DFT results

## Sn₂CdMgPb₂Se₆ (C2, No. 5), -1.5% biaxial strain in the (010) plane
PBEsol results
energy relative to the unstrained cell: 4.019 meV/atom
mean in-plane stress, positive in tension: -1.621 GPa

## ZrTeSe4 (C2/m), -3% biaxial strain in the (100) plane
PET-OMat-S+D3(BJ) (machine-learned potential) results
energy relative to the unstrained cell: 16.56 meV/atom
mean in-plane stress, positive in tension: -3.536 GPa

## NbTa₂Ti₃Ge₄ (Amm2, No. 38), +2% biaxial strain in the (001) plane, other dimensions held
PET-MAD-S 1.6 (machine-learned potential) results
energy relative to the unstrained cell: 12.61 meV/atom
mean in-plane stress, positive in tension: 5.993 GPa

## tetragonal zircon bismuth vanadium tetraoxide (I4₁/amd, No. 141), +1.6% biaxial strain in the (100) plane, other dimensions held
MACE-MPA-0 (machine-learned potential) results
energy relative to the unstrained cell: 6.600 meV/atom
mean in-plane stress, positive in tension: 4.217 GPa

## CoPtNi (P3m1), +3% biaxial strain in the (11-20) plane
PBEsol results
remark: doubtful
energy relative to the unstrained cell: 30.30 meV/atom

## CH₃SiNO (Pnma, No. 62), +2% biaxial strain in the (001) plane
rVV10 results
energy relative to the unstrained cell: 0.494 meV/atom
mean in-plane stress, positive in tension: 0.320 GPa

## Zn₅Hg₃S₅Se₃ (P3m1, No. 156), -0.5% biaxial strain in the (0001) plane
PBEsol results
energy relative to the unstrained cell: 0.397 meV/atom
mean in-plane stress, positive in tension: -0.535 GPa

## AlIn₃NAs₃ (P3m1, No. 156), +1.2% biaxial strain in the (0001) plane
GFN1-xTB (tight binding) results
energy relative to the unstrained cell: 1.904 meV/atom
mean in-plane stress, positive in tension: 1.091 GPa